First-principles data

Compound & Functional & Reaction entropy at 298 K and 1 bar [J/(mol K)] & Zero-point contribution to the reaction enthalpy [kJ/mol] \\
\hline
the gas-phase protolysis SiHClF2 + HF → SiHF3 + HCl & ωB97X-D3(BJ) & -8.0 & -3.3 \\